First-principles data

optB88-vdW//rev-vdW-DF2 run on N/Ti5Si3(0001) adlayer system with atomic N on the mixed Si/Ti termination, surface cell area 1.44 nm² (remark: not checked against measurements; the surface itself rearranges; the program warned about an electronic state) finished: average formation energy per adsorbed species at 6.3 per square nanometre, relative to N2 in the gas phase = -2.49 eV, average formation energy per adsorbed species at 9.0 per square nanometre, relative to N2 in the gas phase = -2.09 eV, average formation energy per adsorbed species at 12.5 per square nanometre, relative to N2 in the gas phase = -1.87 eV
RPBE//rev-vdW-DF2 run on an adlayer of NH on Al/Cu-terminated θ-CuAl2(101), 1.41 nm² cell (remark: not checked against measurements; lies above a mixture of thinner and denser layers in rev-vdW-DF2) finished: mean reaction energy per adsorbate for forming the adlayer from NH3(g) and H2(g), at 2.1 nm⁻² = -0.28 eV
RPBE//rev-vdW-DF2 run on an adlayer of ZrCp on Al-terminated D023-ZrAl3(110), 1.47 nm² cell (remark: not checked against measurements; a forced packing, past saturation) finished: E_form per adsorbate (mean, 4.8 nm⁻², reference states Zr(s), CH4(g), H2(g)) = 6.03 eV, E_form per adsorbate (mean, 5.4 nm⁻², reference states Zr(s), CH4(g), H2(g)) = 6.53 eV
r²SCAN+rVV10//rev-vdW-DF2 run on adlayer of RuCp on Al/Ru-terminated RuAl(110), surface cell area 1.01 nm² (remark: not checked against measurements; a forced packing, past saturation; the slab's lower magnetic state isn't used) finished: E_form per adsorbate (mean, 4.9 nm⁻², reference states Ru(s), CH4(g), H2(g)) = 6.63 eV
RPBE//rev-vdW-DF2 run on cyclopentadienyl on the Ir(100) surface, surface cell area 1.19 nm² (remark: not checked against measurements) finished: mean reaction energy per adsorbate for forming the adlayer from CH4(g) and H2(g), at 0.8 nm⁻² = 4.80 eV, mean reaction energy per adsorbate for forming the adlayer from CH4(g) and H2(g), at 1.7 nm⁻² = 4.89 eV, mean reaction energy per adsorbate for forming the adlayer from CH4(g) and H2(g), at 2.5 nm⁻² = 5.12 eV, mean reaction energy per adsorbate for forming the adlayer from CH4(g) and H2(g), at 3.4 nm⁻² = 5.25 eV
r²SCAN+rVV10//rev-vdW-DF2 run on adlayer of CoCp on Co/Si-terminated CoSi2(110), surface cell area 1.62 nm² (remark: not checked against measurements; may be too high, as it was run without spin) finished: E_form per adsorbate (mean, 0.6 nm⁻², reference states Co(s), CH4(g), H2(g)) = 4.88 eV, E_form per adsorbate (mean, 1.2 nm⁻², reference states Co(s), CH4(g), H2(g)) = 4.89 eV, E_form per adsorbate (mean, 1.9 nm⁻², reference states Co(s), CH4(g), H2(g)) = 4.91 eV, E_form per adsorbate (mean, 2.5 nm⁻², reference states Co(s), CH4(g), H2(g)) = 4.91 eV, E_form per adsorbate (mean, 3.1 nm⁻², reference states Co(s), CH4(g), H2(g)) = 5.36 eV, E_form per adsorbate (mean, 3.7 nm⁻², reference states Co(s), CH4(g), H2(g)) = 5.57 eV
rev-vdW-DF2 run on chlorine adatom layer on the aluminum-terminated NiAl(100) surface, surface cell area 1.0 nm² (remark: not checked against measurements) finished: average formation energy per adsorbed species at 1.0 per square nanometre, relative to Cl2 in the gas phase = -2.90 eV, average formation energy per adsorbed species at 3.0 per square nanometre, relative to Cl2 in the gas phase = -2.89 eV, average formation energy per adsorbed species at 5.0 per square nanometre, relative to Cl2 in the gas phase = -2.86 eV, average formation energy per adsorbed species at 7.0 per square nanometre, relative to Cl2 in the gas phase = -2.81 eV, average formation energy per adsorbed species at 8.0 per square nanometre, relative to Cl2 in the gas phase = -2.77 eV, average formation energy per adsorbed species at 9.0 per square nanometre, relative to Cl2 in the gas phase = -2.73 eV
optB88-vdW//rev-vdW-DF2 run on an adlayer of CH3CH(CH2)CH3 on Al/Cu-terminated η2-CuAl(001) (axes b < c < a), 1.23 nm² cell (remark: not checked against measurements) finished: mean reaction energy per adsorbate for forming the adlayer from CH4(g) and H2(g), at 5.7 nm⁻² = 2.25 eV
optB88-vdW//rev-vdW-DF2 run on adlayer of MoCp on Si-terminated Mo5Si3(110), surface cell area 1.68 nm² (remark: not checked against measurements) finished: E_form per adsorbate (mean, 0.6 nm⁻², reference states Mo(s), CH4(g), H2(g)) = 4.18 eV, E_form per adsorbate (mean, 1.2 nm⁻², reference states Mo(s), CH4(g), H2(g)) = 4.17 eV, E_form per adsorbate (mean, 1.8 nm⁻², reference states Mo(s), CH4(g), H2(g)) = 4.23 eV, E_form per adsorbate (mean, 2.4 nm⁻², reference states Mo(s), CH4(g), H2(g)) = 4.24 eV, E_form per adsorbate (mean, 3.0 nm⁻², reference states Mo(s), CH4(g), H2(g)) = 4.39 eV, E_form per adsorbate (mean, 3.6 nm⁻², reference states Mo(s), CH4(g), H2(g)) = 4.73 eV